a C dangling bond (backed by three Si) near the interface of SiO2 on the polar faces of 4H-SiC, 0.8 Å into the 4H-SiC from interface 2, the C face, (000-1), of 4H-SiC against SiO2, total charge 0, reaction: C• + H2 → C-H + H by RPBE (remark: one path at one site in one model; the products have a lower arrangement; the same calculation in HSE06 missed its lab check) => EFS relative to neutral DB + H2(g) 0.96 eV
•N≡Ga2Al center near the Si3N4 interface with polar Al0.25Ga0.75N surfaces, 1.0 Å into the Al0.25Ga0.75N from interface 2, the N face, (000-1), of Al0.25Ga0.75N against Si3N4, total charge 0, reaction: N• + H2 → N-H + H by HSE (remark: one path at one site in one model; the dangling bond's spin starts on another atom; the bonds that change differ from those named; the released atom ends up bonded, not free; an end point may not be fully relaxed; the path dips below its end; not checked against measurements) => EFS relative to neutral DB + H2(g) 0.15 eV